DFT results

polar orthorhombic hafnium dioxide (#29), Fe_{Hf} center | HSE06 (remark: less sure for a partly filled d or f shell; a charge may not be stable; the host's gap may be too narrow; this method missed its lab check) | transition level above valence band (-2/-4): 5.99 eV | transition level below conduction band (-2/-4): 0.10 eV
wurtzite aluminium nitride (#186), nearest-neighbor Ge_{Al}–Hf_{Al} pair, energetically preferred configuration in each charge state | HSE06 (remark: not checked against measurements) | transition level above valence band (-1/-2): 5.33 eV | pressure coefficient of the transition level's height above the valence band (-1/-2): 14 meV/GPa | pressure coefficient of the transition level's depth below the conduction band (-1/-2): 30 meV/GPa
MgO (Fm-3m), interstitial O, net spin 0 μB at charge 0 and 1 μB at charge -1 | HSE06 (remark: one charge is never the lowest (negative U)) | transition level above valence band (0/-1): 5.20 eV | transition level below conduction band (0/-1): 1.34 eV
bixbyite indium sesquioxide, nearest-neighbor F_{O}–V_{In} pair, In site type: 6 × O at mean 2.19 Å, spin polarization 1 μB at q = -1 and 0 μB at q = -2 | HSE06 (remark: one charge is never the lowest (negative U)) | transition level above valence band (-1/-2): 1.64 eV | transition level below conduction band (-1/-2): 0.97 eV
YAG (yttrium aluminium garnet) (#230), Fe_{Y} center | HSE06 (remark: less sure for a partly filled d or f shell; the host's gap may be too narrow; this method missed its lab check) | transition level above valence band (+1/0): 0.61 eV | transition level below conduction band (+1/0): 5.68 eV | transition level above valence band (0/-1): 3.09 eV | transition level below conduction band (0/-1): 3.20 eV
extra Rh atom in organosilicate glass (SiCOH) with one methyl group to three Si, ensemble mean over amorphous models, lowest-energy site in each | r2SCAN (remark: not checked against measurements; the glass is a bond-switching model) | transition level above valence band (+2/+1): 0.46 eV | transition level above valence band (+1/0): 2.55 eV | transition level above valence band (0/-1): 4.72 eV
substitutional Al on the Sn site in freestanding SnO monolayer | r²SCAN+rVV10 with spin–orbit coupling (remark: such values missed their lab check) | transition level above valence band (+1/0): 2.12 eV | transition level below conduction band (+1/0): 1.29 eV | transition level relative to the vacuum level (+1/0): -3.74 eV
hexagonal gallium mononitride, nearest-neighbor F_{N}–V_{Ga} pair, energetically preferred configuration in each charge state | HSE06 (remark: not checked against measurements) | transition level above valence band (0/-1): 1.56 eV | pressure coefficient of the transition level's height above the valence band (0/-1): -1 meV/GPa | pressure coefficient of the transition level's depth below the conduction band (0/-1): 39 meV/GPa
an extra Ge atom in hydrogenated amorphous carbon (a-C:H) with 36% H, mean over cells' lowest sites | HSE06 on r²SCAN geometries (remark: not checked against measurements; the glass is a bond-switching model; charge or spin leaves the guest in some cells; inside a band) | transition level above valence band (+1/0): -0.04 eV
cubic diamond (carbon), nearest-neighbor Mg_{C}–H_{i} pair, total spin moment of 1 μB in the 0 charge state and 0 μB in the -1 charge state | HISS (remark: this method missed its lab check) | transition level above valence band (0/-1): 2.33 eV | transition level below conduction band (0/-1): 3.69 eV
4H-SiC (P63mc), Ga on Si's site next to vanadium (V, which isn't a vacancy) on Si's site, in its lowest form at each charge | r2SCAN (remark: the pair may not be bound; not checked against measurements) | transition level above valence band (-1/-2): 2.35 eV | pressure coefficient of the transition level's height above the valence band (-1/-2): 15 meV/GPa | pressure coefficient of the transition level's depth below the conduction band (-1/-2): -13 meV/GPa
corundum (aluminium oxide), C_{O} center | HSE06 (remark: the carriers may be the host's own; a charge may not be stable; the host's gap may be too narrow) | transition level above valence band (+5/+4): 0.70 eV | transition level below conduction band (+5/+4): 7.42 eV
diamond cubic elemental silicon (#227), nearest-neighbor F_{i}–O_{i} pair, N↑ − N↓ equivalent to 1 μB at q = 0 and 0 μB at q = -1, higher-lying local minimum at q = 0 | HSE06 (remark: one charge is never the lowest (negative U)) | transition level above valence band (0/-1): 0.26 eV | transition level below conduction band (0/-1): 0.88 eV
HfZrO4 (hafnium zirconate) (#7), nearest-neighbor Mg_{Hf}–W_{Hf} pair, chemically ordered alloy, most stable configuration at every charge state | DD-r²SCAN (remark: not checked against measurements) | transition level above valence band (-1/-2): 4.15 eV | pressure coefficient of the transition level's height above the valence band (-1/-2): 17 meV/GPa | pressure coefficient of the transition level's depth below the conduction band (-1/-2): -3 meV/GPa
Ga3AlP4 (#215), W_{i} center, alloy with ordered site occupancies | HSE06 (remark: a lower state may be missing; spin-orbit coupling matters here, and is left out; less sure for a partly filled d or f shell; this method missed its lab check) | transition level above valence band (+2/+1): 0.59 eV | transition level below conduction band (+2/+1): 1.70 eV | transition level above valence band (+1/0): 1.16 eV | transition level below conduction band (+1/0): 1.12 eV
argutite (germanium oxide), Pt_{Ge} center, energetically preferred configuration in each charge state | DD-r²SCAN (remark: not checked against measurements) | transition level above valence band (+1/0): 0.94 eV | pressure coefficient of the transition level's height above the valence band (+1/0): 3 meV/GPa | pressure coefficient of the transition level's depth below the conduction band (+1/0): 49 meV/GPa
zinc-blende boron monophosphide (#216), Ag_{B} center | HSE06 (remark: less sure for a partly filled d or f shell) | transition level above valence band (+1/0): 0.53 eV | transition level below conduction band (+1/0): 1.43 eV | transition level above valence band (0/-1): 1.06 eV | transition level below conduction band (0/-1): 0.90 eV
substitutional W on the Te site in freestanding 2H-MoTe2 monolayer | rev-vdW-DF2 (remark: such values missed their lab check) | transition level above valence band (0/-1): 0.89 eV | transition level below conduction band (0/-1): 0.22 eV | transition level relative to the vacuum level (0/-1): -4.19 eV | transition level above valence band (-1/-2): 1.68 eV | transition level below conduction band (-1/-2): -0.57 eV | transition level relative to the vacuum level (-1/-2): -3.40 eV
MgZn3Se4 (#215), Ga_{Zn} center, alloy with ordered site occupancies | HSE06 + a hydrogenic model with r²SCAN's band mass (remark: the host's gap may be too narrow; this method missed its lab check) | transition level above valence band (+1/0): 2.61 eV | transition level below conduction band (+1/0): 0.03 eV
CuAu-I ordered InGaAs2 (#115), Sb_{Ga} center, chemically ordered alloy, most stable configuration at every charge state | HSE06 (remark: not checked against measurements) | transition level above valence band (+2/+1): 0.52 eV | pressure coefficient of the transition level's height above the valence band (+2/+1): 10 meV/GPa | pressure coefficient of the transition level's depth below the conduction band (+2/+1): 94 meV/GPa
Al8SbAs7 (#216), Rh_{Al} center, ordered alloy, 16e site, first shell of 3 As and 1 Sb atoms, mean neighbour distance 2.49 Å | DD-RSH-CAM (remark: less sure for a partly filled d or f shell) | transition level above valence band (+1/0): 0.50 eV | transition level below conduction band (+1/0): 1.28 eV | transition level above valence band (0/-1): 1.13 eV | transition level below conduction band (0/-1): 0.65 eV
Mg3CdTe4 (#215), Co_{i} center, alloy with ordered site occupancies | r²SCAN+rVV10 with HSE06 band edges (remark: a lower state may be missing; spin-orbit coupling matters here, and is left out; less sure for a partly filled d or f shell; the host's gap may be too narrow) | transition level above valence band (+2/+1): 0.67 eV | transition level below conduction band (+2/+1): 2.08 eV | transition level above valence band (+1/-1): 2.39 eV | transition level below conduction band (+1/-1): 0.37 eV
zinc-blende gallium monophosphide, V_{Ga} center, total spin moment of 3 μB in the 0 charge state and 2 μB in the -1 charge state | HISS (remark: the spin is unsure; this method missed its lab check) | transition level above valence band (0/-1): 0.73 eV | transition level below conduction band (0/-1): 1.81 eV
magnesium aluminium oxide spinel, Rh_{Mg} center | HSE06 (remark: less sure for a partly filled d or f shell; the host's gap may be too narrow) | transition level above valence band (+3/+2): 0.60 eV | transition level below conduction band (+3/+2): 6.59 eV | transition level above valence band (+2/+1): 1.34 eV | transition level below conduction band (+2/+1): 5.84 eV | transition level above valence band (+1/0): 2.20 eV | transition level below conduction band (+1/0): 4.99 eV
C-type scandium(III) oxide, Se_{O} center | r²SCAN with HSE06 band edges (remark: a charge may not be stable; the host's gap may be too narrow; the carriers probably lie mostly on the host's atoms) | transition level above valence band (0/-2): 5.30 eV | transition level below conduction band (0/-2): 0.39 eV
Co atom inserted into amorphous AlN, ensemble mean over amorphous models, lowest-energy site in each | HSE06 on r²SCAN geometries (remark: not checked against measurements; a learned potential made the glass) | transition level above valence band (+2/+1): 1.04 eV | transition level above valence band (+1/0): 2.46 eV | transition level above valence band (0/-1): 2.80 eV
beta-Si3N4 (P63/m), B on Si's site next to Si on N's site, on the N site with 3 Si neighbours at a mean 1.73 Å, net spin 1 μB at charge -1 and 0 μB at charge -2, in a metastable form at charge -2 | DD-r²SCAN (remark: one charge is never the lowest (negative U); the same atoms are lower as another defect) | transition level above valence band (-1/-2): 5.69 eV | transition level below conduction band (-1/-2): 1.26 eV
interstitial Ni atom in hydrogenated amorphous carbon (a-C:H) containing 36 at.% H, ensemble mean over amorphous models, lowest-energy site in each | r2SCAN (remark: not checked against measurements; the glass is a bond-switching model) | transition level above valence band (+1/0): 0.10 eV | transition level above valence band (0/-1): 2.40 eV
PbZrO3 (Pbam), Hf on Pb's site, on the 4g site with 4 O neighbours at a mean 2.50 Å | DD-RSH-CAM (remark: not converged with the cell's size; spin-orbit coupling matters here, and is left out; less sure for a partly filled d or f shell) | transition level above valence band (+2/-1): 3.58 eV | transition level below conduction band (+2/-1): 0.84 eV
CuAu-ordered GaAlAs2 (#115), Nb_{Ga} center, alloy with ordered site occupancies | r²SCAN with HSE06 band edges (remark: less sure for a partly filled d or f shell; a charge may not be stable) | transition level above valence band (+2/+1): 0.10 eV | transition level below conduction band (+2/+1): 1.75 eV
Zn on Sn's site beside a vacancy of S in free-standing monolayer 1T-SnS2 | rev-vdW-DF2 (remark: the same atoms are lower as another defect; an unsure charge correction; such values missed their lab check) | transition level above valence band (+2/0): 0.09 eV | transition level below conduction band (+2/0): 1.40 eV | transition level relative to the vacuum level (+2/0): -6.86 eV
baddeleyite (zirconium oxide), C_{O} center, at the O site with 3 Zr neighbors (average distance 2.09 Å), spin moment 1 μB in the +5 charge state and 0 μB in the +4 charge state, with the +5 charge state in a metastable structure | HISS (remark: it has rearranged away from the named sites; one charge is never the lowest (negative U); this method missed its lab check) | transition level above valence band (+5/+4): 1.97 eV | transition level below conduction band (+5/+4): 4.16 eV